Q: What does HSE06 on r2SCAN geometries give for an O atom (bonded to 4 Zn; 3.21 Å from the defect) at interstitial H (charge -1; as a hydroxyl; nearest metals Zn at 2.5 Å, Zn at 2.6 Å, Zn at 3.0 Å, Ga at 3.0 Å and Zn at 3.2 Å) in amorphous Ga-Zn oxide (Ga:Zn = 1:1) (remark: such values missed their lab check; a learned potential made the glass; metals trap two of the electrons)?
A: The quadrupole coupling C_Q of ¹⁷O is -1.94 MHz.

Task: estimate the r²SCAN result for an O atom (bonded to 2 In and 2 Zn at 1.93 to 2.25 Å) in amorphous In-Zn oxide (In:Zn = 1:2) (defect-free, quenched sample 3) (remark: such values missed their lab check; a learned potential made the glass).
Answer: quadrupole coupling C_Q of ¹⁷O -1.52 MHz and field-gradient asymmetry η 0.84

Task: estimate the HSE06 on r2SCAN geometries result for an O atom (bonded to 3 Ga; 3.58 Å from the defect) at an O vacancy (charge +2; the missing O was bonded to 3 Ga; nearest metals Ga at 2.4 Å, Ga at 2.7 Å, Ga at 2.8 Å, Ga at 3.0 Å and Ga at 3.0 Å) in amorphous Ga2O3 (a-Ga2O3) (remark: such values missed their lab check; a learned potential made the glass).
Answer: quadrupole coupling C_Q of ¹⁷O 5.67 MHz

Q: What does r²SCAN give for an O atom (bonded to 2 Ga and 1 Zn at 1.82 to 1.99 Å) in non-crystalline In–Ga–Zn oxide with [In]:[Ga]:[Zn] = 1:3:2 (pristine, quenched model 6) (remark: such values missed their lab check; a learned potential made the glass)?
A: The quadrupole coupling C_Q of ¹⁷O is -4.50 MHz and the field-gradient asymmetry η is 0.74.

Q: What does r²SCAN give for an O atom (bonded to 2 Ga and 1 Zn at 1.86 to 2.04 Å) in gallium zinc oxide (amorphous, 1 Ga per 5 Zn) (pristine, quenched model 6) (remark: such values missed their lab check; a learned potential made the glass)?
A: The quadrupole coupling C_Q of ¹⁷O is 4.31 MHz and the field-gradient asymmetry η is 0.67.

Q: What does r²SCAN give for an O atom (bonded to 3 In and 1 Ga; 3.83 Å from the defect) at an O vacancy holding one H (charge -1; as H on metal; the missing O was bonded to 2 In and 1 Ga; nearest metals Ga at 1.8 Å, In at 2.0 Å, In at 2.4 Å, In at 3.4 Å and In at 3.5 Å) in indium gallium oxide (amorphous, 2 In per 1 Ga) (remark: such values missed their lab check; a learned potential made the glass; it may ionize in a larger cell; metals trap two of the electrons, and in HSE06 such forms are almost never as stable as charge +1; includes a lasting rearrangement of the glass)?
A: The quadrupole coupling C_Q of ¹⁷O is -3.62 MHz and the field-gradient asymmetry η is 0.15.

Q: What does HSE06 on r2SCAN geometries give for an O atom (bonded to 1 Ga and 2 Zn; 3.92 Å from the defect) at interstitial H (charge -1; as a hydroxyl; nearest metals Zn at 2.6 Å, Zn at 2.6 Å, In at 2.6 Å, In at 2.6 Å and Ga at 2.7 Å) in amorphous In-Ga-Zn oxide (In:Ga:Zn = 5:1:3) (remark: such values missed their lab check; a learned potential made the glass; metals trap two of the electrons, and in HSE06 such forms are almost never as stable as charge +1; includes a lasting rearrangement of the glass)?
A: The quadrupole coupling C_Q of ¹⁷O is 2.03 MHz.

Q: What does LAK on r2SCAN geometries give for an O atom (bonded to 4 Ga; 3.13 Å from the defect) at an O vacancy holding two H (charge +2; as one H on metal and a hydroxyl; the missing O was bonded to 3 Ga; nearest metals Ga at 1.9 Å, Ga at 1.9 Å, Ga at 3.1 Å, Ga at 3.8 Å and Ga at 3.9 Å) in indium gallium oxide (amorphous, 1 In per 5 Ga) (remark: such values missed their lab check; a learned potential made the glass)?
A: The quadrupole coupling C_Q of ¹⁷O is -2.14 MHz.

Task: estimate the HSE06 on r2SCAN geometries result for an O atom (bonded to 1 In and 2 Zn; 3.25 Å from the defect) at interstitial H (charge -1; as a hydroxyl; nearest metals Zn at 2.5 Å, Zn at 2.5 Å, In at 2.6 Å, In at 2.9 Å and In at 3.1 Å) in indium zinc oxide (amorphous, 1 In per 1 Zn) (remark: such values missed their lab check; a learned potential made the glass; it may ionize in a larger cell; metals trap two of the electrons, and in HSE06 such forms are almost never as stable as charge +1; includes a lasting rearrangement of the glass).
Answer: quadrupole coupling C_Q of ¹⁷O 5.44 MHz

Task: estimate the r²SCAN result for an O atom (bonded to 1 In, 1 Ga and 2 Zn at 1.84 to 2.37 Å) in non-crystalline In–Ga–Zn oxide with [In]:[Ga]:[Zn] = 2:3:1 (pristine, quenched model 6) (remark: such values missed their lab check; a learned potential made the glass).
Answer: quadrupole coupling C_Q of ¹⁷O -2.91 MHz and field-gradient asymmetry η 0.67

Q: What does r²SCAN give for an O atom (bonded to 2 In and 2 Zn at 1.97 to 2.25 Å) in indium zinc oxide (amorphous, 1 In per 3 Zn) (pristine, quenched model 7) (remark: such values missed their lab check; a learned potential made the glass)?
A: The quadrupole coupling C_Q of ¹⁷O is 1.57 MHz and the field-gradient asymmetry η is 0.61.

Q: What does HSE06 on r2SCAN geometries give for an O atom (bonded to 3 In and 1 Ga; 2.65 Å from the defect) at interstitial H (charge -1; as H on metal; nearest metals Zn at 1.9 Å, Ga at 2.0 Å, In at 2.1 Å, In at 3.1 Å and In at 3.1 Å) in non-crystalline In–Ga–Zn oxide with [In]:[Ga]:[Zn] = 10:1:1 (remark: such values missed their lab check; a learned potential made the glass; usually not the lowest form at this charge)?
A: The quadrupole coupling C_Q of ¹⁷O is 2.21 MHz.